First-principles data

Q: What does r²SCAN give for a-Si25Sr16.6O42N16.4 (remark: a learned potential made the glass)?
A: The calculated E_g including tail states is 3.375 eV.

Task: estimate the HSE result for H on O's site in amorphous Al2O3 (remark: this method failed its lab check; a learned potential made the glass).
Answer: σ[ε(+1/0)] over sites, level referenced to the VBM 0.51 eV, σ[ε(0/-1)] over sites, level referenced to the VBM 0.37 eV and σ[ε(+1/-1)] over sites, level referenced to the VBM 0.39 eV

Q: What does r2SCAN+rVV10 give for a-(Nb0.94Ta0.06)2O5 (remark: a learned potential made the glass; the cells have voids)?
A: The c_v (harmonic, 100 K) is 0.198 J g⁻¹ K⁻¹, the c_v (harmonic, 150 K) is 0.295 J g⁻¹ K⁻¹, the c_v (harmonic, 200 K) is 0.370 J g⁻¹ K⁻¹, the c_v (harmonic, 250 K) is 0.426 J g⁻¹ K⁻¹, the c_v (harmonic, 300 K) is 0.468 J g⁻¹ K⁻¹ and the c_v (harmonic, 400 K) is 0.523 J g⁻¹ K⁻¹.

Task: estimate the r2SCAN+rVV10 result for a-Y19Zr10.8Lu4.5Ti3O62.8 (remark: a learned potential made the glass).
Answer: high-frequency dielectric constant 4.24 and static dielectric constant κ 20.3

Q: What does r2SCAN+rVV10 give for a-Zr16.9Hf14.2La2.7O66.2 (remark: a learned potential made the glass)?
A: The average Hf Born effective charge Z* is 4.98 e, the average La Born effective charge Z* is 4.33 e, the average O Born effective charge Z* is -2.54 e and the average Zr Born effective charge Z* is 5.14 e.

Q: What does r2SCAN+rVV10 give for amorphous Al84La8Si8 oxide (remark: a learned potential made the glass)?
A: The gravimetric density is 3.466 g/cc, the Young's modulus E is 140.985 GPa, the mean coordination of the cations is 4.749, the bond length (mean) is 1.895 Å and the E_form is -3.249 eV atom⁻¹.

Task: estimate the r2SCAN+rVV10 result for a-(Al0.87La0.13)2O3 (remark: a learned potential made the glass).
Answer: specific mass 3.70 g/cc

Q: What does HSE give for electrons trapped by the film itself in a-SnO2 (average over sites) (remark: this method failed its lab check; a learned potential made the glass; only 1 of 6 sites gave a value)?
A: The trap level E_t − E_v (0/−2) is 3.43 eV and the trap depth E_c − E_t (0/−2) is -1.13 eV.

Q: What does r²SCAN give for a-Y24Zr7Hf3.7Ta2.2O63 (remark: a learned potential made the glass)?
A: The dielectric constant κ (static) is 20.186.

Q: What does r²SCAN give for amorphous Fe57B22Ni14Si7 (remark: a learned potential made the glass)?
A: The specific mass is 7.20 g/cc.

Task: estimate the r2SCAN+rVV10 result for a-Sn27.3Al7.3O65.5 (remark: a learned potential made the glass; this method failed its lab check; its conductivities tend to be low).
Answer: k_AF (T = 100 K) 0.418 W/mK, k_AF (T = 150 K) 0.570 W/mK, k_AF (T = 200 K) 0.681 W/mK, k_AF (T = 250 K) 0.760 W/mK, k_AF (T = 400 K) 0.889 W/mK and k_AF (T = 500 K) 0.930 W/mK

Task: estimate the r2SCAN+rVV10 result for a-Ta19.1Y7.1La6.1O67.6 (remark: a learned potential made the glass).
Answer: high-frequency dielectric constant 4.16 and static dielectric constant κ 20.1

Task: estimate the r²SCAN result for amorphous Ni52Ir39Ta9 (remark: a learned potential made the glass; some cells are partly ordered; this method failed its lab check).
Answer: κ_tot(300 K) 7.86 W/mK, k_e (T = 300 K) 7.29 W/mK and vibrational thermal conductivity κ_vib (300 K) 0.56 W/mK

Task: estimate the r²SCAN result for iron-zirconium-boron-phosphorus metallic glass (55 at.% Fe, 8 at.% Zr, 19 at.% B and 18 at.% P) (remark: a learned potential made the glass).
Answer: specific mass 6.54 g/cc

Q: What does r2SCAN+rVV10 give for a-Ti8.8W8.2Nb7.3La6.1O69.6 (remark: a learned potential made the glass)?
A: The gravimetric density is 5.330 g/cc, the Young's modulus E is 71.813 GPa, the mean coordination of the cations is 5.816, the bond length (mean) is 2.071 Å and the E_form is -2.972 eV atom⁻¹.

Q: What does r2SCAN+rVV10 give for a-Al32.6Zr6.2O61.2 (remark: a learned potential made the glass)?
A: The c_v (harmonic, 500 K) is 0.868 J g⁻¹ K⁻¹ and the c_v (harmonic, 600 K) is 0.912 J g⁻¹ K⁻¹.